[GGA-PBEsol] Cu5MnAs [P4/mmm]: cell volume per atom = 13.3 A^3/atom
[r2SCAN meta-GGA] Lu2SiSe [R-3m]: cell volume per atom = 23.0 A^3/atom
[HSE06+D3] HfSe3 [Cmcm], (010) biaxial strain, ε = -1%: cell volume per atom = 23.7 A^3/atom
[r2SCAN meta-GGA] Co2Zr3Sc2 [C2/m], at a pressure of 3 GPa: cell volume per atom = 19.0 A^3/atom
[mBEEF] PtNiSr2O6 [P-3m1]: cell volume per atom = 13.3 A^3/atom
[rev-vdW-DF2] N [P6_3/mmc], (0001) biaxial strain, ε = -1% (remark: doubtful: two programs disagree under rev-vdW-DF2): cell volume per atom = 21.6 A^3/atom
[PET-OMat-S (machine-learned potential)] Na2CN2 [C2/m], (001) biaxial strain, ε = -1%: cell volume per atom = 13.2 A^3/atom
[r2SCAN meta-GGA] NiPtTi2Si2 [R3m], [11-20] axis strained uniaxially by -1.2%: cell volume per atom = 15.5 A^3/atom